bare a-Al$_2$O$_3$, Si atom (bonded to 3 C and Cl) of intact adsorbed SiMe3Cl, 0.90 nm⁻² coverage by r²SCAN+rVV10 (remark: one small patch, and a learned potential made the glass; at best metastable, as a reacted form is lower) => d$_{min}$(Si–C) 1.84 angstrom, Si-C bond length (max) 1.86 angstrom, Si-Cl bond distance 2.16 angstrom, z − z(top heavy atom of the adsorbate-free surface) 2.6 angstrom
bare (010)-oriented β-Ga$_2$O$_3$ surface, Si atom (in C3H9Si; bonded to 3 C, and to O of the surface) of reacted SiHMe3 (split into C3H9Si (on O) and H (on Ga)), 0.73 nm⁻² coverage by r²SCAN+rVV10 (remark: the surface is metastable, as it has a lower form; other products may be lower) => d$_{min}$(Si–C) 1.85 angstrom, Si-C bond length (max) 1.86 angstrom, d(Si–O_surf) 1.70 angstrom, z − z(top heavy atom of the adsorbate-free surface) 2.6 angstrom
GaN(10$\bar{1}$0) slab with each top Ga terminated by a single OH and each top N by a single H, Si atom (in C3H9Si; bonded to 3 C, and to O of the surface) of reacted SiMe3Cl (split into C3H10OSi (with OH from the slab, with no bond to the surface) and Cl (on Ga)), 1.01 nm⁻² coverage by r²SCAN+rVV10 (remark: other products may be lower) => d$_{min}$(Si–C) 1.86 angstrom, Si-C bond length (max) 1.87 angstrom, d(Si–O_surf) 1.67 angstrom, z − z(top heavy atom of the adsorbate-free surface) 2.4 angstrom
GaAs(100)-(2×2), ending in As dimers with one H each, Si atom (in C5H16NSi, which has no bond to the surface; bonded to 3 C and N) of reacted SiMe3(NMe2) (turned into C5H16NSi (with H from the slab, with no bond to the surface)), 0.78 nm⁻² coverage by r²SCAN+rVV10 (remark: other products may be lower) => d$_{min}$(Si–C) 1.85 angstrom, Si-C bond length (max) 1.86 angstrom, Si-N bond distance 1.85 angstrom, z − z(top heavy atom of the adsorbate-free surface) 3.3 angstrom